DFT results

TASK run on Zn_Si near the a-SiO2/a-InGaZnO4 interface (model 2), z = 1.6 Å into a-SiO2 (z = 0 at interface 2), bonding neighbors: 4 O (remark: one site in one model; a metastable level in HSE06; includes a wider rearrangement of the stack; involves a charge at which the stack's own anions bond to each other; not converged with the cell's size; the same calculation in HSE06 missed its lab check) finished: +1/0 CTL referenced to the VBM of amorphous InGaZnO4 = 0.33 eV
HISS run on N on O's site near the interface of amorphous Al2O3 on amorphous InGaZnO4, 0.6 Å into the amorphous InGaZnO4 from interface 2, at a site bonded to 1 Al + 1 Ga + 1 In (remark: one site in one model; the glass itself may hold the carrier; the same calculation in HSE06 missed its lab check) finished: 0/-1 CTL referenced to the VBM of amorphous InGaZnO4 = 2.91 eV